Computed values

r2SCAN+rVV10 gives SnPb3SeS3 (Cm) (remark: doubtful: the gap is so narrow that the bands may be inverted) a mean electron mass of 0.13 electron masses.
DFT-HSE06 predicts that Zn4CuAg (P4/mmm) has a lowest optical phonon at the zone centre (negative if imaginary) of 86.57 cm⁻¹.
DFT-HSE06 gives Ga2PtRhTi2 (P-6m2) (+1.6% biaxial strain in the (0001) plane) a lowest optical phonon at the zone centre (negative if imaginary) of 63.88 cm⁻¹.
SevenNet-0 (machine-learned potential) gives Ni2Cu2Ge (P-3m1) a volume of 13.0 Å³ per atom.
optB88-vdW gives Ru2YP2 (I4/mmm) a density of states within about 0.2 eV of the Fermi level of 0.398 states/eV per atom.
DD-r2SCANH predicts that AlInPAs (P3m1) (at 2 GPa) has a calculated smallest direct gap of 2.349 eV.
HSE06+BSE gives BiSbF6 (Amm2) a binding energy of the lowest direct exciton of 0.671 eV, an energy of the lowest bright exciton of 5.115 eV and a refractive index at 589 nm with excitons of 2.010.
SevenNet-0 (machine-learned potential) gives Ru2LaGeP (I4mm) (+1% biaxial strain in the (001) plane) an energy relative to the unstrained cell of 2.226 meV/atom and a mean in-plane stress, positive in tension of 1.907 GPa.
MEAM (force field) predicts that Pd4Mo (I4/m) (+3% biaxial strain in the (001) plane, other dimensions held) (remark: without LO-TO splitting) has a top optical phonon of 180 cm⁻¹.
DFT-PBEsol gives IrSr2H5 (I4mm) an elastic Debye temperature of 313.0 K.
SOGGA gives TiSiO4 (I41md) a volume of 9.1 Å³ per atom.
DFT-PBEsol gives Rh5W (P-62m) a volume of 13.8 Å³ per atom.
DFT-PBEsol predicts that Rh2TiNb3 (P4mm) (on the lattice of Hf3TiRh2) has a density of states within about 0.2 eV of the Fermi level of 1.227 states/eV per atom.
HISS predicts that MoPd (Pmma) has a volume of 14.7 Å³ per atom.
DFT-r2SCAN predicts that Li2SnF6 (P-31m) has a density of 4.282 g/cm³, a mean distance to the nearest neighbour of 1.985 Å, a lattice constant a of 4.924 Å, a lattice constant c of 4.554 Å and a mean distance from the Sn site to its 6 nearest neighbours of 1.981 Å. Measurements on it find a = 4.95, c = 4.56 Å (α, Li2ZrF6 type, low-temperature phase).
DFT-HSE06 gives K4HClBr2 (P2/m) (+2.25% biaxial strain in the (001) plane) a calculated band gap of 4.72 eV.
rMS-RPBEl gives CdMg3O4 (P4/mmm) a calculated smallest direct gap of 2.782 eV.
DFT (LDA) gives wurtzite CdTe (+1.5% shear strain between [11-20] and [1-100]) an energy relative to the unstrained cell of 0.300 meV/atom and a shear stress of 0.192 GPa.
PET-OMAD-S (machine-learned potential) gives RuB (P-6m2) (+3.6% biaxial strain in the (11-20) plane, other dimensions held) an energy relative to the unstrained cell of 55.65 meV/atom and a mean in-plane stress, positive in tension of 23.27 GPa.
r2SCAN+SOC gives PbSnGe2Te6 (P312) (+0.5% biaxial strain in the (0001) plane) a calculated band gap of 0.00 eV.
MACE-MPA-0 (machine-learned potential) gives Sc4Y (I4/mmm) a shear modulus (Hill average) of 25.55 GPa, a Young's modulus (Hill average) of 65.17 GPa, an elastic constant C11 of 88.78 GPa, an elastic constant C12 of 16.05 GPa, an elastic constant C13 of 40.72 GPa and an elastic constant C33 of 62.92 GPa.
DFT-HSE06 gives AlSc2YN4 (Cmmm) (+2.4% biaxial strain in the (010) plane) a calculated band gap of 1.27 eV.
DFT (LDA) gives CS2 (Cmce) (at 6 GPa) a lowest optical phonon at the zone centre (negative if imaginary) of 95.38 cm⁻¹.
PET-OMAD-S (machine-learned potential) gives GaAlLi2Se4 (I-4) a bulk modulus of 38 GPa.
DFT-r2SCAN gives HgCa2Ge (Fm-3m) a volume of 25.2 Å³ per atom.
DFT (LDA) gives ZnSiN2 (R-3m) (-0.5% uniaxial strain along [11-20]) an energy relative to the unstrained cell of 0.338 meV/atom and a uniaxial stress, positive in tension of -2.638 GPa.
DFT-PBEsol gives Zn2Ag2LaBa (P-3m1) an energy of formation of -0.27 eV per atom.
rVV10 predicts that BiSnIn2Ag (P3m1) has a density of states within about 0.2 eV of the Fermi level of 0.512 states/eV per atom.
PET-MAD-S 1.6 (machine-learned potential) predicts that Zn4CdTe4S (I-4) has a bulk modulus of 49 GPa.
MACE-MPA-0+D3(BJ) (machine-learned potential) gives InSbS4 (P2/m) (-0.5% uniaxial strain along [010]) (remark: doubtful: it relaxed to a cell whose proportions differ from the given one's by over 8%) a lowest optical phonon at the zone centre (negative if imaginary) of 74.50 cm⁻¹.
DFT-PBEsol gives Sn3Pt4Ti4Si (P-43m) a hole mass (harmonic mean over directions) of 0.724 m_e, a shear modulus (Hill average) of 64.22 GPa, a Young's modulus (Hill average) of 169.7 GPa, a highest zone-centre vibration of the computed cell of 318.2 cm⁻¹, an energy of mixing from TiPtSn and TiPtSi in the F-43m structure of 12.32 meV/atom and a Poisson's ratio (Hill average) of 0.321.
DFT-PBEsol gives Zn2Sc2Zr (I4/mmm) (on the lattice of Mg2Sc2Zr) a resistivity from phonons at 300 K (in the basal plane) of 69.26 μΩ cm, a resistivity from phonons at 300 K (along c) of 124.9 μΩ cm, an electron-phonon coupling constant λ of 0.815 and an electrons' mean free path at 300 K of 2.239 nm.